Simulation summary

PtSO4 [C2/c]; r2SCAN; mean Bader basin volume (Pt): 23.3 Å³; mean Bader basin volume (S): 3.5 Å³; mean Bader basin volume (O): 14.6 Å³
ZrCu2Ga2 [I4/mmm]; r2SCAN; mean Bader basin volume (Zr): 15.7 Å³; mean Bader basin volume (Cu): 14.1 Å³; mean Bader basin volume (Ga): 16.5 Å³
ordered Mg1.5Zn1.5As2 [Cm]; r2SCAN; mean Bader basin volume (Mg): 6.8 Å³; mean Bader basin volume (Zn): 16.8 Å³; mean Bader basin volume (As): 36.8 Å³
CaMgAuGa [Amm2]; r2SCAN; mean Bader basin volume (Ca): 14.8 Å³; mean Bader basin volume (Mg): 8.6 Å³; mean Bader basin volume (Au): 36.3 Å³; mean Bader basin volume (Ga): 26.3 Å³
Ta4V2C3S3 [C2/c]; r2SCAN; mean Bader basin volume (Ta): 11.9 Å³; mean Bader basin volume (V): 9.0 Å³; mean Bader basin volume (C): 11.6 Å³; mean Bader basin volume (S): 18.6 Å³
MnPtGe [P-6m2]; r2SCAN; mean Bader basin volume (Mn): 11.2 Å³; mean Bader basin volume (Pt): 20.2 Å³; mean Bader basin volume (Ge): 15.1 Å³
Mo3Cr3B4 [Amm2]; r2SCAN; mean Bader basin volume (Mo): 12.6 Å³; mean Bader basin volume (Cr): 9.6 Å³; mean Bader basin volume (B): 8.9 Å³
LaRh2Zn9 [I4_1/amd]; r2SCAN; mean Bader basin volume (La): 22.4 Å³; mean Bader basin volume (Rh): 19.0 Å³; mean Bader basin volume (Zn): 14.4 Å³